Calculated properties

rhombohedral AgAl2Y (R-3m, #166) by r2SCAN meta-GGA => cell volume per atom 19.5 A^3/atom
orthorhombic As3In4P (Pmm2, #25), Co-on-In substitution by the study of a defect (r²SCAN+rVV10, against HSE06's band edges) => ΔE_f of the defect at midgap under optimal growth conditions for its formation 1.94 eV, formation energy of the defect on its preferred site (Fermi level at midgap, most favourable chemical potentials) 1.94 eV
orthorhombic AuCs2PS4 (Pbcm, #57) by r2SCAN meta-GGA => cell volume per atom 31.8 A^3/atom
Ru5PtGa6 (Immm) by RPBE (remark: on (100)) => areal double-layer capacitance C_dl from DFT-RPBE 16.7 μF/cm², E_pzc from RPBE -0.15 V
cubic Li4Rh8SbTe3 (Pm-3m, #221) by r²SCAN+rVV10 => net magnetization 0.21 μ_B/atom
langasite-type Ga5HfLa3O14, ion: H, by: interstitial, directions: 3 by a search for hops corrected in HSE06 (with a learned potential, which alone relaxed some or all structures) => HSE06 3D percolation barrier for interstitial H migration 0.662 eV
triclinic Al8Cd8Sb8SeTe7 (P1, #1) by HSEsol => cell volume per atom 30.6 A^3/atom
orthorhombic Hf4O (Cmce, #64), (221) facet by r2SCAN meta-GGA => work function Φ 3.83 eV
Rb3LaSb2O6 (P-3m1) by r2SCAN meta-GGA => net magnetization 0.00 μ_B/atom
CaCd15Se16 (Im-3m) by B3LYP => net magnetization 0.00 μ_B/atom
tetragonal MgTe2Zn (P-4m2, #115) by HSE06 hybrid DFT => formation energy from the elements -0.82 eV/atom
tetragonal GeMnNi6 (P4/mmm, #123) by r2SCAN meta-GGA => formation energy from the elements -0.20 eV/atom
triclinic CuHg8O16Zn7 (P-1, #2) by r²SCANh => calculated band gap 1.68 eV
Pd5Te7 (C2/m), (201) surface by r2SCAN meta-GGA => surface energy per unit area 0.31 J/m^2
trigonal Si3Ti4V (P-31m, #162), (10-12) facet by r2SCAN meta-GGA => surface energy per unit area 2.23 J/m^2
Ca2AgSbO6 (P21/c) by r²SCAN+rVV10 => B_0 112 GPa
monoclinic Rh3SnTe5 (P2/m, #10), (001) facet by RPBE => ΔE_H (RPBE) -0.19 eV, adsorption energy of CO calculated with the RPBE functional -0.905 eV, energy of adsorption of H minus that of CO using the Hammer–Hansen–Nørskov revised PBE (RPBE) functional 0.72 eV
triclinic Al8Cd8PSb7Te8 (P1, #1) by HSEsol => cell volume per atom 30.3 A^3/atom
hexagonal Hf3In3Ir2 (P-62m, #189) by r2SCAN meta-GGA => B_0 144 GPa
scheelite-type barium molybdate (I41/a, #88) by HSE06 hybrid DFT => net magnetization 0.00 μ_B/atom
Ba8CaSn7O16 (P1) by r²SCANh => net magnetization 0.00 μ_B/atom
orthorhombic AsInTeZn (Pmm2, #25) by an optimally tuned hybrid with spin-orbit coupling => calculated band gap 1.08 eV
monoclinic InSb2Se3 (C2/m, #12) by r²SCAN+rVV10 => net magnetization 0.00 μ_B/atom
tetragonal FeO7Sr3Ti (I4mm, #107) by r²SCAN+U => D_calc 5.21 g cm⁻³, formation energy with respect to competing phases 5 meV atom⁻¹, density of states at the Fermi energy 0.06 per eV per atom